DFT results

Formula, System, Theory, Remark, Result
amorphous HfO2 with 6.7 OH/nm², "(cyclopentadienyl)tris(dimethylamido)zirconium adsorbed on a full inhibitor layer of (dimethylamino)trimethylsilane (bound by SiMe3(NMe2) + H* → SiC3H9* + C2H7N; 2.5 per nm²), less one molecule per cell,, surface cell area 1.19 nm²", transition-state theory on r2SCAN+rVV10, not checked against measurements; one patch of a glass that a learned potential made; with estimated vibrations, "Arrhenius desorption activation energy of the intact molecule at 250 °C 1.03 eV; log10(A_des / s⁻¹) for molecular desorption at 250 °C 19.0; lg(k_des/s⁻¹), molecular desorption, T = 150 °C 6.7; lg(k_des/s⁻¹), molecular desorption, T = 250 °C 9.1; lg(k_des/s⁻¹), molecular desorption, T = 350 °C 10.7"
clean TiN (100) facet, "MoCl5 adsorbed on a full inhibitor layer of 2,2,6,6-tetramethyl-3,5-heptanedione (enol) (bound by Hthd → C11H19O2* + ½ H2; 1.7 per nm²), surface cell area 1.78 nm²", transition-state theory on r2SCAN+rVV10, not checked against measurements; with estimated vibrations, "Arrhenius desorption activation energy of the intact molecule at 400 °C 5.49 eV; log10(A_des / s⁻¹) for molecular desorption at 400 °C 19.3; lg(k_des/s⁻¹), molecular desorption, T = 250 °C -33.7; lg(k_des/s⁻¹), molecular desorption, T = 400 °C -21.9; lg(k_des/s⁻¹), molecular desorption, T = 550 °C -14.4"
amorphous SiO2 with 4.1 OH/nm², "hydridodimethylaluminium adsorbed, surface cell area 1.45 nm²", transition-state theory on rev-vdW-DF2//r2SCAN+rVV10, not checked against measurements; one patch of a glass that a learned potential made; the slab has a lower form, "Arrhenius desorption activation energy of the intact molecule at 250 °C 1.11 eV; lg(k_des/s⁻¹), molecular desorption, T = 150 °C 4.9; lg(k_des/s⁻¹), molecular desorption, T = 250 °C 7.5; lg(k_des/s⁻¹), molecular desorption, T = 350 °C 9.2; lg(k_des/s⁻¹), molecular desorption, T = 450 °C 10.4"
clean tungsten (110) surface, "bis(tert-butylimido)bis(dimethylamido)molybdenum adsorbed on a full inhibitor layer of aniline (bound by aniline → C6H6N* + ½ H2; 2.7 per nm²), surface cell area 1.48 nm²", transition-state theory on r2SCAN+rVV10, not checked against measurements; with estimated vibrations, "Arrhenius desorption activation energy of the intact molecule at 250 °C 0.96 eV; log10(A_des / s⁻¹) for molecular desorption at 250 °C 19.7; lg(k_des/s⁻¹), molecular desorption, T = 150 °C 8.2; lg(k_des/s⁻¹), molecular desorption, T = 250 °C 10.4; lg(k_des/s⁻¹), molecular desorption, T = 350 °C 11.9"
clean ruthenium (0001) surface, "bis(ethylcyclopentadienyl)ruthenium adsorbed on a full inhibitor layer of butyl(dimethylamino)dimethylsilane (bound by SiMe2(nBu)(NMe2) → SiC8H20N* + ½ H2; 1.9 per nm²), less one molecule per cell,, surface cell area 1.57 nm²", transition-state theory on r2SCAN+rVV10, "not checked against measurements; the inhibitors move aside, over an unknown barrier; with estimated vibrations", "Arrhenius desorption activation energy of the intact molecule at 250 °C 1.19 eV; log10(A_des / s⁻¹) for molecular desorption at 250 °C 18.5; lg(k_des/s⁻¹), molecular desorption, T = 150 °C 4.3; lg(k_des/s⁻¹), molecular desorption, T = 250 °C 7.0; lg(k_des/s⁻¹), molecular desorption, T = 350 °C 8.9"
a-Al2O3 surface covered with fluorine at 7.2 atoms/nm², "tetrakis(tert-butoxo)hafnium adsorbed, surface cell area 2.22 nm²", transition-state theory on r2SCAN+rVV10, not checked against measurements; includes a rearrangement of the surface; one patch of a glass that a learned potential made; the slab has a lower form, "Arrhenius desorption activation energy of the intact molecule at 250 °C 2.65 eV; log10(A_des / s⁻¹) for molecular desorption at 250 °C 23.6; lg(k_des/s⁻¹), molecular desorption, T = 150 °C -7.9; lg(k_des/s⁻¹), molecular desorption, T = 250 °C -1.9; lg(k_des/s⁻¹), molecular desorption, T = 350 °C 2.2; lg(k_des/s⁻¹), molecular desorption, T = 450 °C 5.2"